DFT results

When one Hf atom on free-standing 1H-MoS2 single layer with one column of S (upper and lower) substituted by O is calculated with r2SCAN+rVV10 (remark: this method missed its lab check; the atom pulls one of the sheet's from its place), the binding energy (at its deepest site, against the free atom, positive if bound) is 5.25 eV, the energy relative to the free atom (at the transition state for passing through) is -2.15 eV, the energy relative to bulk Hf (at its deepest site) is 1.44 eV, the energy relative to bulk Hf (at the transition state for passing through) is 4.54 eV, the energy relative to an adatom on the pristine sheet (at its deepest site) is -2.45 eV and the energy relative to an adatom on the pristine sheet (at the transition state for passing through) is 0.65 eV.